{"compound": "cubic Sc2TcAu", "space_group": "Fm-3m", "system": "spin-orbit: if heavy", "method": "the bands' velocities (r2SCAN, with PBEsol's spin-orbit correction)", "plasma energy ħω_p (r2SCAN) [eV]": 3.52}
{"compound": "monoclinic Ba3Al2ThO8", "space_group": "P21/c", "method": "r²SCAN", "magnetic moment [μB/atom]": 0.00}